Simulation summary

Mg4BaGeAs2 (P4/mmm, tetragonal) was studied in r2SCAN+rVV10, where its D_calc equals 3.94 g/cc, its energy above the convex hull of competing phases equals 30 meV atom⁻¹ and its cohesive energy equals 3.28 eV/atom.